- ordered Ba0.5Sr1.5InGaO5 [No. 1]: HSE06 (remark: doubtful: it includes the strain energy of another functional's geometry) energy of mixing from Ba2InGaO5 and Sr2InGaO5 in the Ima2 structure 2.610 meV/atom